Formula & Space group & Case & Functional & Surface energy σ [J/m2] \\
\hline
WSiC2(11-20) surface & R3m, no. 160 & 9.3-Å-thick slab & DFT (r2SCAN) & 2.1 \\